[PET-OMat-S (machine-learned potential)] Nb4CN3 (space group Pm-3m) (remark: doubtful: the cell and its end members may not have kept one structure): ΔH_mix relative to NbC (Fm-3m) and NbN (Fm-3m) = -13.69 meV per atom
[PBEsol] Nb2CN (space group P4/mmm) (remark: doubtful: the cell and its end members may not have kept one structure): ΔH_mix relative to NbC (Fm-3m) and NbN (Fm-3m) = -6.811 meV per atom